## (101) surface of α-cristobalite SiO2 with 4.9 Q³ silanols/nm², loss peak (mostly the umbrella of CH3 bonded to Si) in the infrared difference spectrum (after less before, reacting groups only, field normal to the surface, 20 cm-1 line width) of the step O-SiMe3* + SiH2Cl2 → O-SiH2Cl* + SiMe3Cl (earlier: SiMe3(NMe2) binds at O-H and loses NMe2 as HNMe2), 1.6 nm² supercell
r2SCAN+rVV10 results
remark: not checked against measurements; the product may have lower forms
lost infrared intensity, normalised to one cell and quoted for a single line of matching height: 16 km/mol

## HfO2(001) (monoclinic, hydroxylated, 7.6 bridging OH/nm²), loss peak (mostly the O-H stretch of weakly hydrogen-bonded OH bonded to two Hf) in the infrared difference spectrum (after less before, reacting groups only, field normal to the surface, 20 cm-1 line width) of the step O-H* + O-HfCl3* → (O)2HfCl2* + HCl (earlier: HfCl4 binds at O-H and loses Cl as HCl; one surface proton had also moved), 1.1 nm² supercell
r2SCAN+rVV10 results
remark: not checked against measurements; the product may have lower forms
lost infrared intensity, normalised to one cell and quoted for a single line of matching height: 39 km/mol

## amorphous InGaZnO4 with 6.9 OH per nm², loss peak (mostly the O-H stretch of hydrogen-bonded OH bonded to two Zn) in the infrared difference spectrum (after less before, reacting groups only, field normal to the surface, 20 cm-1 line width) of the step O-H* + O-WF5* → (O)2WF4* + HF (earlier: WF6 binds at O-H and loses F as HF), 1.2 nm² cell
r2SCAN+rVV10 results
remark: not checked against measurements; one small patch, and a learned potential made the glass; the product may have lower forms
lost infrared intensity, normalised to one cell and quoted for a single line of matching height: 60 km/mol

## otherwise H-covered Si(110), loss peak (mostly the Si-H stretch of SiH bonded to three Si) in the infrared difference spectrum (after less before, reacting groups only, field normal to the surface, 20 cm-1 line width) of the step PH3(g) → PH2* + H* (at two bonded surface atoms (bare Ge and bare Ge)), 1.3 nm² cell
r2SCAN+rVV10 results
remark: not checked against measurements; the product may have lower forms
lost infrared intensity, normalised to one cell and quoted for a single line of matching height: 23 km/mol